DFT results

Q: What does PBEsol give for a freestanding sheet of TiPtSe2Te2 (uniaxial ε = +2% along the shortest lattice translation)?
A: The D(E) averaged from about 0.2 eV below to about 0.2 eV above EF is 0.307 states/eV per atom, the strain energy is 1.831 meV/atom and the in-plane uniaxial stress (+ tensile, − compressive) is 0.918 N/m.